First-principles data

| Compound | Symmetry | Method | Elastic constant C44 [GPa] | Poisson's ratio (Hill average) |
|---|---|---|---|---|
| rhombohedral Zr5Ti2N7 | R-3m | SevenNet-0 (machine-learned potential) | 141.9 | 0.322 |